Calculations on the B-N pair (B_Al–Nᵢ) in wurtzite AlN (P6₃mc, No. 186) (charge +3, Cs symmetry, atom: the defect's B, with 3 N as neighbours) with r2SCAN (remark: the structure may be metastable in r2SCAN) yield a single-atom spring constant k_max along the stiffest direction with all other atoms clamped of 40.6 eV/Å², an on-site IFC (intermediate axis, other atoms fixed) of 38.4 eV/Å² and a smallest eigenvalue of the on-site force-constant matrix with all other atoms held fixed of 16.2 eV/Å².
Calculations on a Ga atom (bonded to 4 O; 3.32 Å from the defect) at interstitial H (charge -1; as a hydroxyl; nearest metals Ga at 2.4 Å, Ga at 2.7 Å, In at 2.8 Å, In at 3.0 Å and Ga at 3.1 Å) in amorphous multicomponent oxide with In, Ga and Zn cations in a mole ratio of 1:4:1 with r2SCAN (remark: not checked against measurements; a learned potential made the glass; metals trap two of the electrons, and in HSE06 such forms are almost never as stable as charge +1; without the cell's charged background, about 0.2 eV higher per unit of positive charge; with the core hole its sign may differ) yield an initial-state gallium 1s core-electron binding energy minus its mean value in the film without defects of -0.06 eV and an initial-state Ga 1s core-level binding energy shift relative to the same atom in the defect-free structure of -0.01 eV.
Calculations on Hf diffusion via vacancies in Al₃Ru₂ (I4/mmm, No. 139) (starting from Hf_Ru + V_Ru, lowest-energy pair with Hf moved to the Al site) with optB86b-vdW on r2SCAN geometries (remark: the same calculation in r2SCAN missed its lab check; an upper bound) yield a Q at fixed vacancy concentration of 2.76 eV.
Calculations on an H atom (neighbours Ga at 1.53 Å (which has 3 O), Zn at 2.08 Å (3 O); nearest O at 2.12 and 2.71 Å) at an O vacancy with one H 3.9 Å away (charge 0; as H on metal; the missing O was bonded to 1 In, 2 Ga and 1 Zn; the metals nearest to the vacant site are In at 2.0 Å, Zn at 2.3 Å, Zn at 2.4 Å, In at 2.6 Å and Zn at 3.5 Å) in low-density amorphous InGaZnO₄ (5.24 g/cm³) with LAK on r2SCAN geometries (remark: not checked against measurements; a learned potential made the glass; it may ionize in a larger cell; this form is never the stable one in HSE06) yield a Fermi contact term of the ¹H hyperfine interaction of 10 MHz, a ¹H hyperfine coupling tensor principal component (smallest in magnitude) of 8.4 MHz, a ¹H HFCC (intermediate-magnitude principal component) of 9.2 MHz and a ¹H hyperfine interaction along the principal axis of strongest coupling of 12.4 MHz.
Calculations on thermal ALD of MoSi2 on Mo/Si-terminated tetragonal MoSi2(110) from MoH2Cp2, then Si3H8 (doses: 10 Pa for 2 s then 100 Pa for 10 s, with 5 s purges) with a mean-field microkinetic model on r2SCAN+rVV10//rev-vdW-DF2 (worse than guessing on published processes) (remark: this model missed its lab check; the precursor already loosens a ligand as it lands; the model has no sink for the precursor's carbon, so any that stays limits growth; no growth of MoSi2, with solid C favoured; that may be false, as this functional puts deposition too far uphill) yield a net GPC (Mo, 300 °C) of 0.00 atoms/nm², a net GPC (Si, 300 °C) of 0.00 atoms/nm², a net GPC (Mo, 400 °C) of 0.0055 atoms/nm² and a net GPC (Si, 400 °C) of 0.011 atoms/nm².
Calculations on the Sr-Ta pair (Sr_Hf–Ta_Hf) in HfO₂ (Pca2₁, No. 29) (charge -2, spin 1/2, about C1 symmetry, nucleus: Hf with 7 O at 1.95 to 2.28 Å, 3.96 Å from the atom with the most spin) with DD-PBE0 on HSE06 geometries (remark: the electron may be partly the host's own) yield a Voronoi spin population of the atom of 0.005 electrons.
Calculations on diffusion of the interstitial B along the coincidence interface of tetragonal MoSi2(110) with Si-terminated 3C-SiC(111) (commensurate 4:9 interface supercell, rotated 0.1°, SiC strained -2%/-2.3%) with PBEsol (remark: the same calculation in r2SCAN missed its lab check; an idealized interface) yield a ΔEm ([1̄11]) of 1.75 eV, a migration barrier in the plane, perpendicular to [1̄11] of 2.04 eV, a lowest-direction migration energy relative to bulk of -0.19 eV and a migration barrier in the easiest direction minus the bulk's, plus the segregation energy of -1.58 eV.
With HSE06-D3(BJ)//r2SCAN+rVV10 with a ωB97M-V cluster correction, we obtain for the etch step (*Ge)GeHCl2 + HF(g) + H2O(g) → *GeH + GeHCl2F(g) + H2O(g) (HF breaking the last Ge-Ge back bond, with H2O as the proton's relay) on Ge(111) surface with each topmost Ge atom bonded to one H atom (1.25 nm² surface cell) (remark: r2SCAN+rVV10 missed its lab check on barriers; a lower path may exist) a ΔE‡ relative to the adsorbed reactants of 2.11 eV, a TS energy relative to isolated reactants of 1.37 eV, a reverse activation barrier with respect to the adsorbed final state of 1.59 eV and a ΔE_overall (maximum of later-state minus earlier-state energy, incl. desorption) of 2.11 eV.
Calculations on the band of the Si-O stretch of O bonded to Hf and Si (the higher in wavenumber of 2 such; one mode per cell) at the reacting site before the step O-H* + (O)2Hf(C5H5)(NMe2)* → (O)3Hf(C5H5)* + HNMe2 (earlier: HfCp(NMe2)3 binds at O-H and loses NMe2 as HNMe2, then the grafted group loses NMe2 as HNMe2 to another O-H) on amorphous SiO2 with 4.1 OH per nm² (1.5 nm² cell) with r2SCAN+rVV10 (remark: such values missed their lab check in r2SCAN+rVV10; one small patch, and a learned potential made the glass) yield a vibrational frequency in the harmonic approximation of 1032 cm^-1.
With r2SCAN on HSE06 geometries, we obtain for the Ta-H pair (Ta_Hf–Hᵢ) in ZrHfO₄ (Pc, No. 7) (polar orthorhombic phase, Hf and Zr in alternate (001) planes, charge +1, spin 1/2, about C1 symmetry, nucleus: Ta with 7 O at 2.01 to 2.31 Å, part of the defect and with the most spin) (remark: transition-metal guests' couplings missed their lab check; this charge is never the stable one; the orbital term is left out, and may be large; the isotropic part lacks core polarization; in a test radical the isotropic part was over 25% off the all-electron value) a tantalum-181 axial hyperfine constant (A∥ − a)/2 of -58.1 MHz.
With ωB97M-V//ωB97X-D3(BJ), we obtain for the gas-phase oxidative addition Ru(Me-amd)2(CO) + SiH2Cl2 → Ru(Me-amd)2(SiH2Cl)Cl(CO) (Me-amd: N,N'-dimethylacetamidinate) (remark: this method missed its lab check on activation energies) a ΔH‡(298 K) relative to separated reactants on the singlet surface of -11.8 kJ mol⁻¹.
With HSE06 ΔSCF on r2SCAN geometries, we obtain for a Ga atom (neighbours O at 1.85, 1.87, 1.90, 2.00 and 2.03 Å; nearest metal Ga at 2.92 Å; 2.24 Å from the defect) at an O vacancy (charge +2; the missing O was bonded to 3 In and 1 Ga; nearest metals In at 2.2 Å, Ga at 2.2 Å, In at 2.3 Å, In at 2.5 Å and In at 3.3 Å) in a-In-Ga-O (cation ratio In:Ga = 3:1) (remark: not checked against measurements; a learned potential made the glass; the structure isn't a minimum in HSE06; without the cell's charged background, about 0.2 eV higher per unit of positive charge) a Ga 2p BE shift vs. mean Ga BE of the defect-free film of 0.12 eV.
Calculations on diamond-structure Ge (Fd-3m) in which Ti replaces 0.781% of the atoms (N_Ti = 3.4×10²⁰ cm⁻³) (periodic dopants in the neutral charge state, undoped r2SCAN lattice vectors, spin-orbit effects omitted, bottom of the conduction band taken at L) with LAK on r2SCAN geometries (remark: the same calculation in HSE06 missed its lab check; other states lie between the host-like edges) yield a calculated bandgap shift upon doping, measured between the host-like band edges of 0.099 eV.
With binary-encounter-Bethe (BEB) theory on G0W0 levels//ωB97X-D3(BJ), we obtain for gaseous cod (name: 1,5-cyclooctadiene) (remark: not checked against measurements) an energy of the electron-impact ionisation cross-section maximum of 72 eV.
Calculations on a Zn atom (neighbours O at 1.86, 1.89 and 1.96 Å; nearest metal Ga at 2.94 Å; 2.38 Å from the defect) at an O vacancy (charge +2; the missing O was bonded to 1 In and 2 Zn; nearest metals Zn at 2.0 Å, Zn at 2.4 Å, In at 2.7 Å, Ga at 3.1 Å and Ga at 3.5 Å) in amorphous In-Ga-Zn oxide (In:Ga:Zn = 1:1:2) with HSE06 on r2SCAN geometries (remark: such values missed their lab check; a learned potential made the glass) yield a ⁶⁷Zn quadrupolar coupling constant C_Q of 52.2 MHz and an EFG tensor asymmetry of 0.54.
Calculations on the reaction Ir(CH2CHCH2)(CO)3(g) + 3 (CH3)2NNH2(g) → Ir(s) + 3 CH3NCH2(g) + 3 HCN(g) + 3 CO(g) + 11/2 H2(g) with r2SCAN+rVV10//rev-vdW-DF2 (remark: this method missed its lab check, putting depositions too far uphill) yield an electronic energy of reaction of 8.29 eV, a thermodynamic driving force as ΔG of reaction at 200 °C, each gas at 1 bar of -0.48 eV, a thermodynamic driving force as ΔG of reaction at 300 °C, each gas at 1 bar of -1.96 eV and a thermodynamic driving force as ΔG of reaction at 400 °C, each gas at 1 bar of -3.45 eV.
With HSE06+D3(BJ)//r2SCAN+rVV10, we obtain for silver cluster (n = 2) on a monolayer MoSe₂ support (no reaction with the surface) (remark: the same calculation in r2SCAN+rVV10 missed its lab check) an E_upright/heaped − E_flat of 0.14 eV.
With rev-vdW-DF2, we obtain for the band of the bend of SiH bonded to three Mo (the lower in wavenumber of 2 such; one mode per cell) at the reacting site after the step SiH3(NiPr2) → SiH3* + NiPr2* on Mo(110) with no preadsorbed species (cell area 1.1 nm²) (remark: not checked against measurements; the product may have lower forms) an out-of-plane IR intensity per cell of 1.4 km/mol.
With DLPNO-CCSD(T)/CBS//B3LYP-D4 plus ωB97M-V/SMD solvation, we obtain for the aqueous-phase reaction in which the HO₂⁻ anion oxidizes the Si-H bond of a SiH(SiH₃)(OH)-H cluster used to model silicon (stepwise oxidation mechanism, 3 additional explicit waters, etchant concentration 1 mol/L) (remark: this method missed its lab check) a G(reactant complex) − G(separated reactants) at 25 °C of -9.1 kJ mol⁻¹, an activation free energy from the separated reactants to the first transition state (Si–O bond formation) at 25 °C of 20.0 kJ mol⁻¹, a Gibbs energy of the addition intermediate at 25 °C measured from the isolated reactants of -2.8 kJ mol⁻¹, a Gibbs free energy change from the separate reactants to transition state 2 (O–H bond formation, Si–H and O–O bond rupture, H transfer) at 25 °C of 39.6 kJ mol⁻¹ and a Gibbs free energy of the product complex relative to the separated reactants at 25 °C of -450.3 kJ mol⁻¹.
With r2SCAN, we obtain for C diffusion along the coincidence interface of Mo(001) with TiN(001) (commensurate 8:9 interface supercell, rotated 45°, TiN strained -0.7%/-0.7%) (remark: this method missed its lab check; an idealized interface) an E_segr vs the solute in its ground-state site in bulk Mo (<0 = bound) of -2.25 eV.
Calculations on gaseous NbF5(OMe2) (name: (dimethyl ether)pentafluoroniobium) with G0W0@ωB97X-D3(BJ)//ωB97X-D3(BJ) (remark: not checked against measurements) yield a binding energy of occupied level 1, counted from the highest, with levels of like energy grouped of 12.2 eV, a binding energy of occupied level 2, counted from the highest, with levels of like energy grouped of 14.0 eV, a binding energy of occupied level 3, counted from the highest, with levels of like energy grouped of 14.1 eV, a binding energy of occupied level 4, counted from the highest, with levels of like energy grouped of 14.5 eV, a binding energy of occupied level 5, counted from the highest, with levels of like energy grouped of 14.6 eV and a binding energy of occupied level 6, counted from the highest, with levels of like energy grouped of 14.7 eV.
With harmonic transition-state theory on rev-vdW-DF2, we obtain for the reaction Si2H6* + Cl* → SiH3SiH2* + HCl* on Ni-terminated δ-Ni2Si(100) (axes b < a < c) precovered with 5.7 Cl per nm² (surface cell area 1.05 nm²) (remark: this method missed its lab check on clean surfaces' barriers; the layer rearranges into a higher form than its reference, and a lower one may exist; it may split as it lands) a log10 of the forward rate constant in s⁻¹ at 200 °C, per site at unit coverages of -1.7, a log10 of the forward rate constant in s⁻¹ at 300 °C, per site at unit coverages of 0.9 and a log10 of the forward rate constant in s⁻¹ at 400 °C, per site at unit coverages of 2.8.
Calculations on the etch step *RuCl + *Cl → RuCl2(g) (the Ru is an adatom, and takes Cl from the terrace) on RuAl(110) with 1.0 chlorine atoms per square nanometre on the terrace (1.00 nm² surface cell) with RPBE//r2SCAN+rVV10 (remark: not checked against measurements; its electronic state is in doubt; r2SCAN+rVV10's magnetism here may be an artefact; the open-shell product is less sure) yield an overall reaction energy to the desorbed products of 3.68 eV and a product desorption energy of 3.29 eV.
Calculations on an intermediate of the gas-phase ligand exchange Ta(N(CH3)2)5 + Al(CH3)3 → Ta(N(CH3)2)4(CH3) + Al(N(CH3)2)(CH3)2 (spin singlet, original and newly formed bonds coexisting) with PBE0-D3(BJ)//ωB97X-D3(BJ) (remark: not checked against measurements) yield a 298 K enthalpy referenced to the isolated reactants of -76.3 kJ mol⁻¹.
Calculations on an In atom (with a share of the trapped electrons; neighbours O at 2.23, 2.31 and 2.32 Å; nearest metal Zn at 3.07 Å; 4.09 Å from the defect) at interstitial H (charge -1; as a hydroxyl; nearest metals Zn at 2.3 Å, In at 2.5 Å, Zn at 2.6 Å, In at 2.8 Å and In at 2.8 Å) in amorphous In-Ga-Zn oxide (In:Ga:Zn = 2:1:3) with r2SCAN (remark: not checked against measurements; a learned potential made the glass; it may ionize in a larger cell; metals trap two of the electrons, and in HSE06 such forms are almost never as stable as charge +1; without the cell's charged background, about 0.2 eV higher per unit of positive charge; with the core hole its sign may differ) yield an initial-state indium 1s core-electron binding energy minus its mean value in the film without defects of 0.51 eV and an initial-state In 1s core-level binding energy shift relative to the same atom in the defect-free structure of 0.06 eV.
With r2SCAN ΔSCF, we obtain for an O atom (neighbours Ga at 1.82 Å (which has 4 O), Ga at 1.87 Å (4 O), In at 2.24 Å (6 O); 2.72 Å from the defect) at an O vacancy holding one H (charge +1; as H on metal; the missing O was bonded to 2 Ga and 1 Zn; nearest metals Ga at 1.6 Å, Zn at 2.6 Å, Ga at 2.7 Å, Ga at 2.9 Å and Ga at 3.1 Å) in amorphous multicomponent oxide with In, Ga and Zn cations in a mole ratio of 1:2:1 (remark: not checked against measurements; a learned potential made the glass; without the cell's charged background, about 0.2 eV higher per unit of positive charge) an O 1s BE shift vs. mean O BE of the defect-free film of 0.51 eV.
With r2SCAN, we obtain for the C-P pair (C_N–P_Si) in sinoite (Si₂N₂O) (ground-state configuration in each charge state) (remark: not checked against measurements) a relaxation volume of the defect with charge 0 of -0.8 Å^3, a strain derivative of the formation energy in charge state 0 under tensile biaxial strain in the (001) plane of 31 meV/% and a dE_f/dε (uniaxial stress ∥ [100], tensile ε > 0, q = 0) of 26 meV/%.
Calculations on a Be-on-Si substitution complexed with a vanadium-on-Si substitution in 4H-SiC (P6₃mc, No. 186) (4H polytype, charge 0, spin 1/2, on the hexagonal site of Si and the quasi-cubic site of Si, about C1 symmetry, nucleus: V with 4 C at 1.85 to 1.97 Å, part of the defect, 4.45 Å from the atom with the most spin) with HSE06 (remark: transition-metal guests' couplings missed their lab check) yield a Fermi contact contribution to the ⁵¹V hyperfine coupling of -0.19 MHz and a ⁵¹V anisotropic hyperfine coupling constant b (A∥ = A_iso + 2b) of 1.70 MHz.
Calculations on Al on La's site next to Sr on La's site in hexagonal La2O3 (P-3m1) (charge -1, C1 but nearly Cs symmetry, local vibrational mode: the highest of 4, mainly a stretch of O-Al) with r2SCAN yield a squared amplitude of the normalised mass-weighted eigenvector on one O atom at a distance of 1.79 Å from the defect Al of 0.45, a KE(defect Al)/KE(mode) of 0.42, a mode kinetic energy fraction on O at 1.80 Å from the defect Al atom (higher value of 2 such neighbors) of 0.04, a kinetic energy distribution (KED) fraction for the more weakly contributing of 2 O atoms located 1.80 Å from the defect Al of 0.03 and an angle of the mode eigenvector to the crystallographic c axis at the defect's aluminum atom of 82 deg.
With HSE06, we obtain for an N vacancy near the SiO₂/GaN interface, polar faces of GaN (3.2 Å deep in GaN from interface 2, the N-polar (0001̄) face of GaN in contact with SiO₂, 4-fold Ga coordinated) (remark: one site in one model) a total spin magnetic moment (q = +2) of 1 μB, a minimum Ga–Ga distance across the vacancy (q = +2) of 3.37 Å and a maximum on-site spin moment from Hirshfeld partitioning, on Ga, charge state +2 of 0.19 μB.
With HSE06, we obtain for an Al vacancy near the SiO₂/Al₀.₂₅Ga₀.₇₅N interface, polar faces of Al₀.₂₅Ga₀.₇₅N (5.8 Å deep in Al₀.₂₅Ga₀.₇₅N, measured from interface 1 (metal-polar (0001) face of Al₀.₂₅Ga₀.₇₅N against SiO₂), 4 N neighbours) (remark: one site in one model) a total spin magnetic moment (q = -3) of 0.00 μB and a minimum N–N distance across the vacancy (q = -3) of 3.49 Å.
With DD-r2SCAN, we obtain for Pt on Si's site next to Sb on Si's site in diamond cubic Si (Fd-3m) (net spin 1 μB at charge 0 and 0 μB at charge -1) (remark: the spin is unsure) an E(0/-) - E_VBM of 0.93 eV and an E_CBM - E(0/-) of 0.22 eV.